Within r2SCAN ΔSCF on r2SCAN+rVV10 geometries, an N atom (bonded to 2 C and Zr, and to Si of the surface; one of 2 alike) of intact adsorbed Zr(NMe2)4 on bare NiSi (010) substrate (Pnma axes, b < a, c) (coverage 0.44 per nm²) (remark: not checked against measurements; the thin slab distorts; the surface is metastable, as it has a lower form; partly dissociated, with a bond stretched by over 18%) is found to have a core-level N 1s binding-energy shift (relative to N bonded to 2 C and Zr in gaseous Zr(NMe2)4, after adding the adsorbate-free surface's work function) of 0.89 eV, an initial-state part of the N 1s shift (relative to N bonded to 2 C and Zr in gaseous Zr(NMe2)4, after adding the adsorbate-free surface's work function) of 2.84 eV and a final-state (screening) part of the N 1s shift (relative to N bonded to 2 C and Zr in gaseous Zr(NMe2)4, after adding the adsorbate-free surface's work function) of -1.95 eV.
Within PBEsol ΔSCF on r2SCAN+rVV10 geometries, an N atom (bonded to 2 C and Ta; one of 2 alike) of intact adsorbed Ta(NMe2)5 on bare Mo(110) slab (coverage 0.89 per nm²) (remark: not checked against measurements; partly dissociated, with a bond stretched by over 18%; at best metastable, as a reacted form is lower; the hole is probably overscreened in this small cell; a charge-transfer final state, so the main line may lie higher) is found to have a core-level N 1s binding-energy shift (relative to N bonded to 2 C and Ta in gaseous Ta(NMe2)5, a mean over 5 such atoms, after adding the adsorbate-free surface's work function) of -0.15 eV.
An N atom (bonded to 2 Si at 1.67 to 1.73 Å and 1 Al at 1.85 Å; bonded to the added Al; 2.9 Å into the amorphous Si3N4 from the interface) at a Si dangling bond (backed by three N) with Al in place of the Si (charge -3; spin moment 1 μB; 2.1 Å into the amorphous Si3N4 from the interface) in a stack of SiO2 on Si3N4 was studied in r2SCAN ΔSCF on HSE06 geometries (remark: atoms' shifts narrowly missed their lab check; one small model of the interface; the mean of any spin-split line), where its core-level N 1s binding-energy shift (relative to the same atom without the defect) equals -2.73 eV.
The complex formed by N at an interstitial site and a substitutional Ti impurity at the Si site in 4H-SiC (4H polytype, charge -1, on the Si site with 4 C at 1.88 to 1.89 Å and the C site with 4 Si at 1.88 to 1.90 Å, atom: N with 1 C at 1.38 Å, 1 Si at 1.63 Å and 1 Ti at 1.83 Å, part of the defect) was studied in r2SCAN ΔSCF (remark: such values missed their lab check), where its core-level N 1s binding-energy shift (relative to N on C's site at charge +1) equals -3.26 eV, its initial-state part of the N 1s shift (relative to N on C's site at charge +1) equals -3.31 eV and its final-state (screening) part of the N 1s shift (relative to N on C's site at charge +1) equals 0.05 eV.